DFT results

Within AM05, hexagonal Zn5Sc in P6/mmm is found to have a density of states within about 0.2 eV of the Fermi energy of 0.362 states/eV per atom.
Within TM, cubic InNiTi6 in Pm-3 (at 1.5 GPa) is found to have a density of states within about 0.2 eV of the Fermi energy of 1.205 states/eV per atom.
tetragonal NiPt6Mn in P4/mmm was studied in HISS, where its density of states within about 0.2 eV of the Fermi energy equals 0.485 states/eV per atom, its spin polarization near EF equals 14.02 % and its largest single-site spin moment (m_max) equals 4.380 μB.
Sc2RePt3Si4 in P-4m2 was studied in HSE06 hybrid DFT, where its density of states within about 0.2 eV of the Fermi energy equals 0.293 states/eV per atom.
rhombohedral Zr2Hf2C3O in R-3m (at 10 GPa) was studied in DFT (PBEsol), where its density of states within about 0.2 eV of the Fermi energy equals 0.286 states/eV per atom.
cubic Au5La in F-43m was studied in HSE06 hybrid DFT, where its density of states within about 0.2 eV of the Fermi energy equals 0.451 states/eV per atom, its Voigt–Reuss–Hill shear modulus equals 17.35 GPa, its polycrystalline Young's modulus (Hill) equals 49.61 GPa, its second-order elastic constant C11 equals 147.0 GPa, its second-order elastic constant C12 equals 101.8 GPa and its second-order elastic constant C44 equals 14.53 GPa.
Within LDA+SOC, cubic Ir3Ti5 in Im-3m is found to have a density of states within about 0.2 eV of the Fermi energy of 0.972 states/eV per atom.
Within r2SCAN meta-GGA, hexagonal Ga2PdPtV2 in P-6m2 (remark: not the ground state; doubtful) is found to have a density of states within about 0.2 eV of the Fermi energy of 0.797 states/eV per atom.
hexagonal palladium monosulfide in P6_3/mmc was studied in DFT-LDA, where its density of states within about 0.2 eV of the Fermi energy equals 0.487 states/eV per atom.
tetragonal Lu4SiSe3 in I4/mmm was studied in DFT-LDA, where its density of states within about 0.2 eV of the Fermi energy equals 0.313 states/eV per atom.
Within r2SCAN meta-GGA, tetragonal AlPt2Ti in P4/mmm is found to have a density of states within about 0.2 eV of the Fermi energy of 0.673 states/eV per atom and an average vF of 3.710 10⁵ m/s.
orthorhombic CoPuC2 in Amm2 (ε_biax = +0.75% in the (001) plane) was studied in vdW-DF2, where its density of states within about 0.2 eV of the Fermi energy equals 1.437 states/eV per atom, its average vF equals 0.888 10⁵ m/s, its spin polarization near EF equals 91.03 % and its largest single-site spin moment (m_max) equals 5.053 μB.
monoclinic Sn2Ni2SrBa in Cm (ε_biax = +1.5% in the (001) plane) was studied in MS0, where its density of states within about 0.2 eV of the Fermi energy equals 0.593 states/eV per atom.
VGe in P213 was studied in HSE06 hybrid DFT, where its density of states within about 0.2 eV of the Fermi energy equals 0.317 states/eV per atom, its Voigt–Reuss–Hill shear modulus equals 54.08 GPa, its polycrystalline Young's modulus (Hill) equals 147.3 GPa, its second-order elastic constant C11 equals 252.7 GPa, its second-order elastic constant C12 equals 141.1 GPa and its second-order elastic constant C44 equals 52.96 GPa.
LuHgSn2 in P4/nmm was studied in r²SCAN-L, where its density of states within about 0.2 eV of the Fermi energy equals 0.457 states/eV per atom.
Within DFT-LDA, TiPd2Cu4 in C2/m (on the lattice of TiPd2Au4) is found to have a density of states within about 0.2 eV of the Fermi energy of 0.494 states/eV per atom.
tetragonal Al3Cu2Pt in P4/mmm was studied in HSE06 hybrid DFT, where its density of states within about 0.2 eV of the Fermi energy equals 0.188 states/eV per atom.
monoclinic AgCoLa2 in P2_1/m (uniaxial [010] strain of +1.5%) was studied in r2SCAN meta-GGA, where its density of states within about 0.2 eV of the Fermi energy equals 0.691 states/eV per atom.
Within HSE12s, tetragonal Al2PdRhFe2Hf2 in P-4m2 (remark: doubtful: the run may have ended in a false, metastable or unconverged electronic or spin state) is found to have a density of states within about 0.2 eV of the Fermi energy of 0.117 states/eV per atom, a spin polarization near EF of 98.94 % and a largest single-site spin moment (m_max) of 1.045 μB.
monoclinic NiPd5Ge4 in Pm (uniaxial [100] strain of -0.75%) was studied in DFT-LDA, where its density of states within about 0.2 eV of the Fermi energy equals 0.202 states/eV per atom.
Within optB88-vdW+SOC, cubic Zn3CoLa in Pm-3m (at 15 GPa) is found to have a density of states within about 0.2 eV of the Fermi energy of 0.751 states/eV per atom.
orthorhombic CuAgIr4 in Amm2 (uniaxial [010] strain of -1.2%) was studied in HSE06 hybrid DFT, where its density of states within about 0.2 eV of the Fermi energy equals 0.664 states/eV per atom, its strain energy Es equals 2.464 meV/atom and its uniaxial stress σ (positive in tension) equals -3.899 GPa.
Within DFT (PBEsol), tetragonal CuBa2O2ClBr in I4mm (in the Sr2CuO2ClBr lattice) is found to have a density of states within about 0.2 eV of the Fermi energy of 0.115 states/eV per atom.
tetragonal ZnFeTa2 in P4/mmm was studied in r2SCAN meta-GGA, where its density of states within about 0.2 eV of the Fermi energy equals 0.717 states/eV per atom, its average vF equals 3.275 10⁵ m/s, its Voigt–Reuss–Hill shear modulus equals 81.92 GPa, its polycrystalline Young's modulus (Hill) equals 215.4 GPa, its second-order elastic constant C11 equals 326.5 GPa and its second-order elastic constant C12 equals 136.1 GPa.